Calculated properties

Within DFT (PBEsol), ZrTiC$_{2}$ in No. 166 is found to have an atomic volume of 11.3 Å3/atom.